DFT results

At the LAK + Boltzmann transport with a constant mean free path level, orthorhombic LiIr3 [#44] (r2SCAN structure, axes a < c < b) (remark: not checked against measurements) shows a Δρ⊥/ρ0 (orbital, averaged over three axes, Bλ = 100 T·nm) of 0.78 %, a Δρ⊥/ρ0 (orbital, averaged over three axes, Bλ = 1000 T·nm) of 26 %, an orbital magnetoresistance with field parallel to current (average of three axes, B times mean free path = 100 T nm) of 0.22 % and an orbital magnetoresistance with field parallel to current (average of three axes, B times mean free path = 1000 T nm) of 6.7 %.
At the PBEsol ΔSCF on r²SCAN geometries level, interstitial Cd in diamond cubic Si [Fd-3m] (charge +2, atom: Si with 4 Si at 2.33 to 2.47 Å and 1 Cd at 2.54 Å, 2.5 Å from the defect) (remark: such values missed their lab check; one k-point can split like atoms by about 0.3 eV; the frozen core may make Si's shifts 10 to 20% too large) shows a Si 2p core-level binding energy shift from the defect-free crystal of 0.94 eV.
At the CCSD(T)//PBE0-D3(BJ) level, the gas-phase reaction RhCp(CO)(SMe2) → RhCp(CO) + Me2S (remark: not checked against measurements; a ground state's spin is unsure) shows a bond strength as the dissociation enthalpy at T = 298 K of 180.1 kJ mol⁻¹.
According to ωB97M-V/C-PCM//B3LYP-D4, the cleavage of the Si–Cl bond in the Si(SiH3)3–Cl cluster model of halogen-etched silicon by HF2⁻ in aqueous solution (3 further explicit waters, etchant at 1 mol/L, direct path with no adduct) (remark: this method missed its lab check; the change with temperature is unreliable; rough, as its top isn't a saddle) has a log10 of the per-bond transition state theory rate in s⁻¹ at 80 °C in 1 M etchant of 1.5.